Computed values

With PBEsol, we obtain for NpLi₃S₄ [C2/c, No. 15] a theoretical density of 4.476 g cm⁻³, an average nearest-neighbour interatomic distance of 2.552 Å, a lattice parameter a of 7.322 Å, a unit-cell parameter b of 14.82 Å, a c-axis lattice parameter of 6.359 Å and a cell angle beta (conventional cell) of 123.9 degrees.
Calculations on Ir₂SrBa₃O₉ [P3̄m1, No. 164] with v2-sregTM yield an average DOS within approximately ±0.4 eV of the Fermi level of 0.352 states/eV per atom, a degree of spin polarisation around E_F of -46.41 % and a max. atomic spin moment m_s of 1.141 μ_B.
Calculations on PdNi12Ag3 [P4/mmm] with HSE12s yield a calculated band gap of 0.00 eV.
With HSE06+D3(BJ), we obtain for C8H7ClO2Ru [P-1] (remark: doubtful) a conduction-band effective mass of 3.15 m0.